DFT results

Compound	System	Theory	Remark	¹⁷⁷Hf isotropic hyperfine parameter a_iso [MHz]	¹⁷⁷Hf dipolar HFC A_dip (A∥ = A_iso + 2A_dip) [MHz]
monoclinic HfO2	Al–In complex (AlHf–InHf), charge -1, spin 1/2, about C1 symmetry, nucleus: Hf with 7 O at 2.07 to 2.21 Å, 3.13 Å from the atom with the most spin	DD-PBE0 on HSE06 geometries	this charge is never the stable one; the isotropic part lacks core polarization	-7.51	-0.31